Computed values

RPBE gives a single Ru adatom on Cu(111) with Mn in a quarter of its top layer (remark: not checked against measurements; the program warned about an electronic state; functionals disagree on its spin; the added element's arrangement is assumed) an adatom migration barrier for hopping in the most favourable direction of 0.189 eV.

GGA-PBEsol predicts that an isolated Cu atom adsorbed on Mo(110) covered by two pseudomorphic Pd overlayers (remark: not checked against measurements; the adatom is partly embedded, or the surface buckles under it; probably depends on the cell's size; the added element's arrangement is assumed) has an adatom migration barrier for hopping in the most favourable direction of 0.541 eV and an Ea for exchange with a surface atom of 0.935 eV.

r2SCAN+rVV10 predicts that a single Mo adatom on one layer of pseudomorphic Cu on Ru(0001) (remark: not checked against measurements; a lower route may have been missed; the adatom is metastable, as it's lower once it enters or rearranges the surface; it may sink or react before it hops; it's partly embedded in the top layer; the added element's arrangement is assumed) has an adatom migration barrier for hopping in the most favourable direction of 0.714 eV.